Calculated properties

One impact of a neutral 5 eV F atom on clean Ru(0001) (arriving at 90° to the surface plane, directed at a point 0.1 Å from the highest ruthenium atom, line of approach 0.10 Å from top Ru and 1.48 Å from Ru 2.0 Å down from the top, target at 0 K, as the force on the impinging particle reaches its maximum) was studied in PBEsol on r2SCAN geometries (remark: not checked against measurements; one trajectory, not a mean), where its PE vs. resting slab + distant projectile equals 3.14 eV.
One impact of a neutral 6.8 eV Xe atom on bare Pt(111) (incident at 30° from the normal, on a line that passes 1.75 Å from Pt at the top and 1.50 Å from Pt at the top, slab at 0 K, at the moment of the greatest force on the projectile) was studied in r2SCAN meta-GGA (remark: not checked against measurements; one trajectory, not a mean), where its PE vs. resting slab + distant projectile equals 2.56 eV.
Within r2SCAN meta-GGA, one impact of a neutral 35 eV Ar atom on clean (100) surface of silicon with buckled dimers in a p(2×2) arrangement (arriving at 90° to the surface plane, directed at a point 0.1 Å from the highest silicon atom, line of approach 0.10 Å from top Si and 1.82 Å from Si 1.4 Å down from the top, target at 0 K, as the force on the impinging particle reaches its maximum) (remark: not checked against measurements; one trajectory, not a mean) is found to have a PE vs. resting slab + distant projectile of 13.77 eV.
One impact of a neutral 14 eV Ar atom on (0001) surface of graphite (polar angle of incidence 45°, impact parameters of 1.47 Å and 0.92 Å with respect to two first-layer C atoms, surface temperature 0 K, evaluated when the force on the projectile peaks) was studied in RPBE on r2SCAN geometries (remark: not checked against measurements; one trajectory, not a mean), where its PE vs. resting slab + distant projectile equals 5.05 eV.
One impact of a neutral 15 eV He atom on clean W(100) (incident along the normal, on a line that passes 1.16 Å from W at the top and 1.63 Å from W at the top, slab at 0 K, at the moment of the greatest force on the projectile) was studied in r2SCAN meta-GGA (remark: not checked against measurements; one trajectory, not a mean), where its PE vs. resting slab + distant projectile equals 11.69 eV.
Within RPBE on r2SCAN geometries, one impact of a neutral 25 eV Ar atom on initially bare Cu(111), after adding 9.1 Cl per nm² (incident along the normal, aimed at a point 0.1 Å from the middle of the widest gap between the top atoms, on a line that passes 0.09 Å from Cu 0.5 Å below the top and 1.39 Å from Cu 2.5 Å below the top, slab at 0 K, at the moment of the greatest force on the projectile) (remark: not checked against measurements; one trajectory, not a mean) is found to have a PE vs. resting slab + distant projectile of 17.55 eV.
Within RPBE on r2SCAN geometries, one impact of a neutral 15 eV Ar atom on fluorinated monoclinic HfO2(-111), with 18.3 F per nm² (incident along the normal, on a line that passes 1.14 Å from F 1.0 Å above the top and 1.30 Å from Hf 0.5 Å below the top, slab at 0 K, at the moment of the greatest force on the projectile) (remark: not checked against measurements; one trajectory, not a mean) is found to have a PE vs. resting slab + distant projectile of 4.40 eV.
One impact of a neutral 15 eV Ar atom on NH₂/NH-terminated amorphous Si₃N₄ after structural rearrangement (incident along the normal, aimed at a point 0.1 Å from the middle of the widest gap between the top atoms, on a line that passes 1.87 Å from H 2.1 Å below the top and 0.54 Å from N 3.1 Å below the top, slab at 0 K, at the moment of the greatest force on the projectile) was studied in r2SCAN+rVV10 on r2SCAN geometries (remark: not checked against measurements; one trajectory, not a mean; a learned potential made the glass), where its PE vs. resting slab + distant projectile equals 5.94 eV.
Within PBEsol on r2SCAN geometries, one impact of a neutral 25 eV Ar atom on rearranged form of amorphous SiO2 with F (incident along the normal, on a line that passes 0.56 Å from F 1.4 Å below the top and 0.92 Å from Si 2.3 Å below the top, slab at 0 K, at the moment of the greatest force on the projectile) (remark: not checked against measurements; one trajectory, not a mean; a learned potential made the glass) is found to have a PE vs. resting slab + distant projectile of 8.06 eV.
Within PBEsol on r2SCAN geometries, one impact of a neutral 25 eV F atom on clean Mo(110) (arriving at 90° to the surface plane, directed at a point 0.1 Å from the highest molybdenum atom, line of approach 0.10 Å from top Mo and 1.47 Å from Mo 2.1 Å down from the top, target at 0 K, as the force on the impinging particle reaches its maximum) (remark: not checked against measurements; one trajectory, not a mean) is found to have a PE vs. resting slab + distant projectile of 20.06 eV.
One impact of a neutral 15 eV Ar atom on single-layer MoS₂ (incident along the normal, aimed at a point 0.1 Å from the highest atom, which is S, on a line that passes 0.10 Å from S at the top and 1.73 Å from Mo 1.6 Å below the top, slab at 0 K, at the moment of the greatest force on the projectile) was studied in PBEsol on r2SCAN geometries (remark: not checked against measurements; one trajectory, not a mean), where its PE vs. resting slab + distant projectile equals 7.00 eV.